First-principles data

Compound & Case & Method & Remark & Impurity segregation energy from substitutional solution in bulk iridium, energetically most favourable site (negative if bound) [eV] \\
\hline
F at the Σ7 (321)[-111] symmetric tilt grain boundary in fcc Ir & one solute atom per 0.83 nm² & DFT-r2SCAN & this method missed its lab check & -1.66 \\